monoclinic SrAsH(110) slab (P2<sub>1</sub>/m, No. 11), film thickness 15.8 Å
functional: BEEF-vdW
remark: doubtful: it includes the strain energy of another functional's geometry
surface energy per unit area: 0.36 J m-2

orthorhombic Sr<sub>3</sub>AsBi(100) slab (Pmmn, No. 59), film thickness 4.8 Å
functional: HSE06
surface energy per unit area: 0.61 J m-2

hexagonal HfZr<sub>2</sub>(11-20) slab (P6/mmm, No. 191), film thickness 9.9 Å
functional: r2SCAN+SOC
surface energy per unit area: 1.95 J m-2

tetragonal RbReO<sub>4</sub>(001) slab (I4<sub>1</sub>/a, No. 88), film thickness 13.0 Å
functional: PBEsol
surface energy per unit area: 0.14 J m-2